{"compound": "BaYMn4P4", "space_group": "P4/mmm, #123", "method": "HSE06", "remark": "doubtful", "C44 [GPa]": 19.63, "VRH Poisson's ratio": 0.268, "polycrystalline longitudinal sound velocity [km/s]": 4.575, "polycrystalline transverse sound velocity [km/s]": 2.575, "Debye characteristic temperature from elastic data [K]": 315.1}